Calculated properties

Within DFT (PBEsol), monoclinic Ti2Ni2GeSi3 (Pm, no. 6) (ε_biax = +1% in the (001) plane) is found to have a mean density of states in a window of roughly ±0.2 eV centred on E_F of 0.639 states/eV per atom.
NiAs-type NiTe (P63/mmc) (-1.5% biaxial strain in the (0001) plane) was studied in PW91, where its mean density of states in a window of roughly ±0.2 eV centred on E_F equals 0.622 states/eV per atom, its average band velocity magnitude at E_F equals 4.813 10⁵ m/s, its E_strain equals 4.806 meV per atom and its average in-plane stress (tensile positive) equals -2.724 GPa.
Li4CuAsF3 (P6/mmm) (at 4.5 GPa) was studied in DFT (PBE), where its mean density of states in a window of roughly ±0.2 eV centred on E_F equals 0.429 states/eV per atom.
Within rSCAN, orthorhombic HfTiN (Cmmm, no. 65) (ε_biax = -3% in the (100) plane) is found to have a mean density of states in a window of roughly ±0.2 eV centred on E_F of 0.399 states/eV per atom.
Within DFT (PBE), SrZrPt4 (F-43m) is found to have a mean density of states in a window of roughly ±0.2 eV centred on E_F of 0.481 states/eV per atom.
tetragonal TaMoC2 (P4/mmm, no. 123) was studied in DFT-LDA, where its mean density of states in a window of roughly ±0.2 eV centred on E_F equals 0.456 states/eV per atom and its average band velocity magnitude at E_F equals 6.902 10⁵ m/s.
Within RPBE, AlB2-type niobium diboride is found to have a mean density of states in a window of roughly ±0.2 eV centred on E_F of 0.335 states/eV per atom and an average band velocity magnitude at E_F of 8.251 10⁵ m/s.
orthorhombic TaNb4CN4 (Amm2, no. 38) (at a pressure of 12 GPa) was studied in DFT (PBE), where its mean density of states in a window of roughly ±0.2 eV centred on E_F equals 0.316 states/eV per atom.
hexagonal YNi5 (P6/mmm, no. 191) was studied in WC, where its mean density of states in a window of roughly ±0.2 eV centred on E_F equals 1.024 states/eV per atom, its DOS spin polarization near E_F equals -20.28 % and its maximum local spin moment equals 0.343 μ_B.
Within DFT (PBE), orthorhombic NbW3 (Cmmm, no. 65) is found to have a mean density of states in a window of roughly ±0.2 eV centred on E_F of 0.397 states/eV per atom and an average band velocity magnitude at E_F of 7.438 10⁵ m/s.
Within DFT (PBE), an ultrathin sheet of Pd5AlI2 (in-plane uniaxial ε = +1.5%, ⊥ shortest lattice translation, other dimensions kept constant) is found to have a mean density of states in a window of roughly ±0.2 eV centred on E_F of 0.332 states/eV per atom.
rhombohedral TiHfCN (R3m, no. 160) (+3.6% [1-100] uniaxial strain) was studied in DFT (PBE), where its mean density of states in a window of roughly ±0.2 eV centred on E_F equals 0.317 states/eV per atom, its average band velocity magnitude at E_F equals 6.205 10⁵ m/s, its E_strain equals 18.49 meV per atom and its σ_uniaxial (tensile > 0) equals 14.34 GPa.
Pd3Zn (R-3m) (on the lattice of Cu3Zn) was studied in DFT-LDA, where its mean density of states in a window of roughly ±0.2 eV centred on E_F equals 0.653 states/eV per atom and its average band velocity magnitude at E_F equals 5.062 10⁵ m/s.
W3GeSi5 (Fmm2) was studied in SCAN (remark: doubtful: the average over energy may be far from the value at the Fermi level itself, and can even change the other way), where its mean density of states in a window of roughly ±0.2 eV centred on E_F equals 0.069 states/eV per atom.
K2TaBiO6 (P4/mmm) was studied in r2SCAN meta-GGA (remark: doubtful), where its mean density of states in a window of roughly ±0.2 eV centred on E_F equals 0.179 states/eV per atom.
orthorhombic W2MoC2Si (Amm2, no. 38) (strained +2.25% in shear between [001] and [010]) was studied in DFT (PBE), where its mean density of states in a window of roughly ±0.2 eV centred on E_F equals 0.429 states/eV per atom, its E_strain equals 1.023 meV per atom and its stress in shear equals 1.258 GPa.